hexagonal SiC (4H, P6₃mc) with 1.3×10²¹ Mn atoms/cm³ occupying 2.78% of the Si positions, periodic array of neutral dopants, site beside 4 C (quasi-cubic), at the undoped r2SCAN lattice, site symmetry 3m, no spin-orbit coupling | r²SCAN (remark: not checked against measurements; another form is close in energy, and other methods may prefer it; one dopant per cell can't show mixed charge states) | number of delocalized host-band carriers per dopant atom 0.00
Fd-3m diamond containing 1.4×10²¹ cm⁻³ of substitutional Ge (0.781% of all C sites), periodic array of neutral dopants, at the undoped r2SCAN lattice, no spin-orbit coupling | HSE06 on r²SCAN geometries (remark: not checked against measurements) | number of delocalized host-band carriers per dopant atom 0.00 | calculated band gap of the pristine host 5.295 eV | calculated Eg between filled and empty bands (doped supercell, sampled k-points) 5.137 eV